DFT results

| Crystal | Space group | Case | Theory | Remark | Result |
|---|---|---|---|---|---|
| Ti4IrRh | P4/mmm | (110) surface, 8.6 Å film | MGGAC | - | density of electronic states g(E) within roughly 0.2 eV on either side of the Fermi level 0.900 states/eV per atom |
| MgRuNiGa | F-43m | - | mBEEF | - | density of electronic states g(E) within roughly 0.4 eV on either side of the Fermi level 0.388 states/eV per atom |
| trigonal Mg$_{2}$CdZnSe$_{4}$ | P3m1, #156 | (11$\bar{2}$0) facet, t$_{film}$ = 4.2 Å | HSE06 | - | surface energy 0.31 J m⁻² |
| rhombohedral LiTaF$_{6}$ (lithium hexafluorotantalate) | R$\bar{3}$, #148 | Pb dopant on a Li site, site fraction 1/4 | SOGGA | - | total magnetic moment per cell 1 μ_B; maximum spin magnetic moment on a single atom 0.249 μ_B |
| rhombohedral MgLaPt$_{4}$Al$_{2}$ | R$\bar{3}$m, #166 | (11$\bar{2}$0) facet, t$_{film}$ = 8.6 Å | PBEsol | - | E$_{vac}$ − E$_{F}$ 4.23 eV |
| rhombohedral HfZrAsP | R3m, #160 | neutral N interstitial, periodic cell with 28 atoms | r2SCAN | - | largest host-atom relaxation distance 0.319 Å |
| L11 PtCu | - | Sn dopant on a Pt site, site fraction 1/16 | PBEsol | - | density of electronic states g(E) within roughly 0.4 eV on either side of the Fermi level 0.507 states/eV per atom |
| rhombohedral Co$_{2}$Ni$_{2}$Cu$_{3}$ | R3m, #160 | - | PET-OMat-S (machine-learned potential) | - | E$_{form}$ 0.04 eV per atom |
| tetragonal LaRhPdGa$_{2}$ | I$\bar{4}$m2, #119 | - | BEEF-vdW | - | density of electronic states g(E) within roughly 0.4 eV on either side of the Fermi level 0.662 states/eV per atom |
| Y2Pd3AgAl4 | C222 | Au substituting for Pd (4-fold site), 1 in 9 | HSE06 | - | density of electronic states g(E) within roughly 0.4 eV on either side of the Fermi level 0.494 states/eV per atom |
| tetragonal CaFeNiAs$_{2}$ | I$\bar{4}$m2, #119 | (100) facet, t$_{film}$ = 7.9 Å | PBEsol | not the ground state | E$_{vac}$ − E$_{F}$ 4.22 eV |
| monoclinic VNi$_{2}$Ge | P2$_{1}$/m, #11 | (010) facet, t$_{film}$ = 5.7 Å | PBEsol | - | density of electronic states g(E) within roughly 0.2 eV on either side of the Fermi level 1.078 states/eV per atom |